First-principles data

r²SCAN gives Pd5Ag (P4/mmm, tetragonal) a density of states within about 0.2 eV of the Fermi level of 1.594 states/eV per atom.
PBEsol gives Cd4SeTe3 (P-4m2, tetragonal) a lowest optical phonon at the zone centre (negative if imaginary) of 31.74 cm⁻¹, a mean lattice thermal conductivity at 300 K of 4.582 W/(m K), a lattice thermal conductivity across the c axis at 300 K of 4.679 W/(m K), a lattice thermal conductivity along the c axis at 300 K of 4.388 W/(m K) and a mean lattice thermal conductivity at 300 K with a single isotope of each element of 4.651 W/(m K).
r²SCAN predicts that Sc4ZnCd3Sn4 (Imm2) (remark: doubtful: it relaxed to a cell whose proportions differ from the given one's by over 8%) has a volume of 22.1 Å³/atom.
HSE06 gives Nb6RhAu (Pm-3, cubic) an energy of formation of -0.25 eV/atom.
r²SCAN gives Ta2RhNiCu2Al2 (P-4m2) (on the lattice of Hf2RhNiCu2Al2) a density of states within about 0.2 eV of the Fermi level of 0.318 states/eV per atom.
mTASK gives CdInAlSe4 (I-4, tetragonal) (lattice parameters set to MgInAlSe4 values) a theoretical band gap of 2.96 eV.
PBEsol predicts that ZnGeIn4O8 (R3m, rhombohedral) has a bulk modulus of 136 GPa.
PBEsol predicts that AlPO4 (P2/c) has a static permittivity of 11.7. As measured, AlPO4 (phase not stated) has a static permittivity of 3 (microwave dielectric ceramic).
PBEsol gives Ir5Ru3 (P4/mmm, tetragonal) an energy of formation of -0.03 eV/atom.
GW (G0W0@HSE06) gives MgSc2ZrO6 (R3, rhombohedral) a theoretical band gap of 7.12 eV.
SevenNet-l3i5 (machine-learned potential) gives PtAu2 (C2/m, monoclinic) (remark: without LO-TO splitting) a top optical phonon of 135 cm-1.
HSE06+D3(BJ) gives BiSb3Se4Te2 (Pm, monoclinic) an energy of formation of -0.23 eV/atom.
MS1 predicts that ZnIn4Sb4S (R3m, rhombohedral) (remark: doubtful: it includes the strain energy of another functional's geometry) has an energy of formation of -0.15 eV/atom.
PBEsol gives CsLiS (P63/mmc) (remark: without LO-TO splitting) a top optical phonon of 359 cm-1.
PBEsol gives Ti4C5 (I4/m) a density of states within about 0.2 eV of the Fermi level of 0.377 states/eV per atom.
r²SCAN gives FeCu4S4 (I-42m, tetragonal) (uniaxial strain ε = +1% along [001]) a net moment of 0.44 μB/atom.